Computed values

SnGe$_2$SiTe$_8$ [P$\bar{4}$] / DFT (PBEsol) (remark: without LO-TO splitting) / highest-frequency Γ mode without LO–TO splitting: 357 1/cm
NaGaSiO4 [I-4] / MACE-MPA-0 (machine-learned potential) (remark: without LO-TO splitting) / highest-frequency Γ mode without LO–TO splitting: 885 1/cm
ScAu$_5$ [F$\bar{4}$3m], fixed YAu$_5$ cell / DFT (PBEsol) (remark: without LO-TO splitting) / highest-frequency Γ mode without LO–TO splitting: 237 1/cm
Ag$_2$Se [P$\bar{3}$m1] / SevenNet-0 (machine-learned potential) (remark: without LO-TO splitting) / highest-frequency Γ mode without LO–TO splitting: 104 1/cm